- gaseous AsMe2(OSiMe3)⁻, doublet, in loosely held pieces, anion of: dimethyl(trimethylsiloxy)arsine: ωB97X-D3(BJ) (remark: the ion is at best metastable) shortest As–C interatomic distance 1.963 angstrom, As–O interatomic distance 2.603 angstrom